First-principles data

pristine Ag(111), recoil ejection of Ag from the surface, 3.86 eV of kinetic energy imparted along the outward normal to the outermost Ag, bound to the surface by 9 Ag–Ag bonds, 0.86 nm² supercell at 0 K, one MD run | r²SCAN molecular dynamics | normal kinetic energy of the Ag atom at 190.77 fs: 0.59 eV | normal kinetic energy of the Ag atom at 244.77 fs: 0.39 eV